Crystal  Space group  Theory  Refractive index  Birefringence  lab value
Sr<sub>4</sub>Sb<sub>2</sub>O  No. 107  r2SCAN, of the electrons alone, at long wavelengths  2.674  0.084  -
Na<sub>4</sub>Nb<sub>3</sub>SbO<sub>12</sub>  No. 148  r2SCAN, of the electrons alone, at long wavelengths  2.210  0.008  -
BBO  No. 15  r2SCAN, of the electrons alone, at long wavelengths  1.632  0.141  BaB2O4 (β, R3c): refractive index = 1.66 (single crystal), size of the birefringence = 0.113 (single crystal, at 1014 nm)
RhAsS  No. 198  r2SCAN, of the electrons alone  4.109  0.000  -
ScZr<sub>2</sub>O<sub>5</sub>Br  No. 11  HSE06+D3, of the electrons alone, at long wavelengths  2.059  0.097  -
Cs2CaF4  I4/mmm  r2SCAN, of the electrons alone, at long wavelengths  1.496  0.005  -
K<sub>2</sub>ScReO<sub>6</sub>  No. 99  r2SCAN, of the electrons alone, at long wavelengths  2.175  0.044  -
perovskite lanthanum tungsten nitride  -  r2SCAN, of the electrons alone, at long wavelengths  3.390  0.414  -
RbBe2F5  P31m  r2SCAN, of the electrons alone, at long wavelengths  1.370  0.013  RbBe2F5 (phase not stated): refractive index = 1.332 (mean index)
arsenopyrite-type FeAsTe  -  r2SCAN, of the electrons alone  4.621  0.340  -
cubic perovskite CsHgF<sub>3</sub>  No. 221  r2SCAN, of the electrons alone, at long wavelengths  1.718  0.000  -
K2Zr3OF12  R-3m  r2SCAN, of the electrons alone, at long wavelengths  1.578  0.030  -
rubidium hexafluorotitanate  No. 164  r2SCAN, of the electrons alone, at long wavelengths  1.506  0.021  -
Sr3As14  P21/c  r2SCAN, of the electrons alone, at long wavelengths  3.222  0.277  -
LiScMgSb2  P3m1  r2SCAN, of the electrons alone, at long wavelengths  3.770  0.203  -
GeRuTe  No. 14  r2SCAN, of the electrons alone, at long wavelengths  4.585  0.752  -